{"compound": "homogeneous gas reaction SiH2I2 + SiHCl → SiH2ClSiHI2 (bond insertion)", "method": "ωB97X-D3(BJ)", "Hirshfeld charge on the less positive Si at the reaction site in the product [e]": 0.15, "Hirshfeld charge on the more positive Si at the reaction site in the product [e]": 0.23}
{"compound": "homogeneous gas reaction Si(CH3)4 + SiHCl → CH3SiHClSi(CH3)2CH3 (bond insertion)", "method": "ωB97X-D3(BJ)", "Hirshfeld charge on the less positive Si at the reaction site in the product [e]": 0.25, "Hirshfeld charge on the more positive Si at the reaction site in the product [e]": 0.28}